Computed values

compound	symmetry	method	remark	formation energy [eV per atom]
hafnium tantalum titanium nitride (HfTaTi2N4)	Cmmm, #65	DFT (LDA)	-	-1.99
YScCu2O2Se2	P4mm, #99	r2SCAN+D3(BJ)-ATM	-	-2.13
Ti-V-Ru compound Ti2V2Ru	R-3m, #166	DFT (LDA)	doubtful: it includes the strain energy of another functional's geometry	-0.19
Be2CdSSe2	Cmc2_1, #36	DFT-PBEsol	-	-0.77
Lu2InF7	Cmmm	DFT-PBEsol	-	-3.54
Mo-Pd-Al compound MoPd6Al	P4/mmm, #123	r2SCAN+rVV10	-	-0.33
ordered Mg0.25Cd0.5Hg0.25Te	P2/m, #10	DFT-PBEsol	-	-0.33
Au3In4	R-3m	OFR2	doubtful: it includes the strain energy of another functional's geometry	-0.20